m-hafnium oxide, defect pair of niobium incorporated on the hafnium sublattice and the oxygen vacancy, at the O site with 3 Hf neighbors (average distance 2.08 Å), spin moment 0 μB in the +3 charge state and 1 μB in the +2 charge state / r²SCAN (remark: the pair isn't bound at some charges; the host also self-traps holes; such barriers missed their lab check, and real ones can be far lower) / height of the crossing point above the initial-state minimum in the configuration coordinate diagram, hole capture at q = +2 0.43 eV / Marcus hole-capture barrier, q = +2 0.36 eV